Calculations on Zr3CrSe8 (P-3m1) with TM yield a density of states within about 0.4 eV of the Fermi level of 0.360 states/eV per atom, a spin polarisation near the Fermi level of 40.63 % and a largest spin moment on one atom of 2.792 μB.

With PBEsol, we obtain for Cu2As2O7 (C2/m) (+0.8% uniaxial strain along [001]) a density of states within about 0.4 eV of the Fermi level of 0.236 states/eV per atom, a spin polarisation near the Fermi level of 2.34 %, a largest spin moment on one atom of 0.556 μB, an energy relative to the unstrained cell of 0.086 meV/atom and a uniaxial stress, positive in tension of 0.495 GPa.

Calculations on Zr3Co3Zn2Hg (Amm2, no. 38) (biaxially strained by -4.5% in the (001) plane) with r2SCAN yield a density of states within about 0.4 eV of the Fermi level of 0.651 states/eV per atom, a spin polarisation near the Fermi level of -10.96 % and a largest spin moment on one atom of 1.529 μB.

Calculations on In4Ga2N3As3 (P3m1, no. 156) with WC yield a density of states within about 0.4 eV of the Fermi level of 0.144 states/eV per atom.

Calculations on CoPd2IrGe8 (C2, no. 5) (at 9 GPa) with LAK yield a density of states within about 0.4 eV of the Fermi level of 0.247 states/eV per atom.

With LDA, we obtain for C6H14AgN4O12 (P-1) (remark: doubtful: the average over energy may be far from the value at the Fermi level itself, and can even change the other way) a density of states within about 0.4 eV of the Fermi level of 0.106 states/eV per atom.

With LDA, we obtain for La2IrIn8 (P4/mmm) a density of states within about 0.4 eV of the Fermi level of 0.432 states/eV per atom.

Calculations on Ti2Co3Si (P63/mmc, no. 194) with rMS-RPBEl yield a density of states within about 0.4 eV of the Fermi level of 0.968 states/eV per atom.

Calculations on Zr2Ni12Si7 (P-3, no. 147) with rMS-RPBEl yield a density of states within about 0.4 eV of the Fermi level of 0.512 states/eV per atom.

With PBEsol, we obtain for La3FeAl2O9 (Cmmm, no. 65) (ε_[010] = -1.6%, uniaxial) a density of states within about 0.4 eV of the Fermi level of 0.216 states/eV per atom, a spin polarisation near the Fermi level of -79.30 % and a largest spin moment on one atom of 1.058 μB.

With PBEsol, we obtain for AuIn2 (Pnma, no. 62) (biaxially strained by +1% in the (010) plane) (remark: doubtful) a density of states within about 0.4 eV of the Fermi level of 0.385 states/eV per atom.

Calculations on Hf3TiFe8 (R3m) (+1.5% biaxial strain in the (10-10) plane) with r2SCAN (remark: doubtful) yield a density of states within about 0.4 eV of the Fermi level of 0.505 states/eV per atom, a spin polarisation near the Fermi level of -4.73 %, a largest spin moment on one atom of 2.553 μB, an energy relative to the unstrained cell of 6.093 meV/atom and a mean in-plane stress, positive in tension of 4.472 GPa.